First-principles data

| crystal | space group | system | method | remark | low-field Hall coefficient R_0 for H ∥ a at T = 295 K [×10⁻¹⁰ m³/C] | ordinary Hall coefficient R_0 at 295 K in a weak field parallel to b (negative for electron-like carriers) [×10⁻¹⁰ m³/C] | low-field ordinary Hall coefficient R_H at 295 K for B ∥ c [×10⁻¹⁰ m³/C] | direction-averaged initial slope dρ_H/dB of the ordinary Hall resistivity at 295 K (negative if electron-like) [×10⁻¹⁰ m³/C] |
|---|---|---|---|---|---|---|---|---|
| LiCa2Ge3 | Pnnm | r2SCAN structure, axes c < a < b | LAK + Boltzmann transport with a constant mean free path | the same calculation in r2SCAN missed its lab check; so anisotropic that a polycrystal's value can lie far from the mean; numerically unsure, as it hardly conducts in one direction | 0.793 | 13.8 | 14.9 | 9.83 |